Crystal; Space group; System; Theory; Electron work function [eV]; measured
ScTaB4; Immm; (112) surface; DFT (r2SCAN); 4.23; -
cubic Ni₂B; Fm-3m; (3 3 1) surface, no spin; DFT (r2SCAN); 4.76; -
cubic VFe₃; Fm-3m; (2 1 1) surface; DFT (r2SCAN); 4.12; -
orthorhombic FeCo₂Si₆; Cmcm; (1 5 0) surface, no spin; DFT (r2SCAN); 5.02; -
LiNiRhSb; P4/nmm; (101) surface, no spin; DFT (r2SCAN); 3.11; -
rhombohedral IrAlSi₆; R-3m; (10-17) surface; DFT (r2SCAN); 4.72; -
cubic Ir₆Zn₂B; Fm-3m; (1 1 0) surface; DFT (r2SCAN); 4.97; -
rhombohedral CrB₂; R-3m; (01-12) surface; DFT (r2SCAN); 4.23; CrB2 (P6/mmm): work function 3.2 eV (298 K)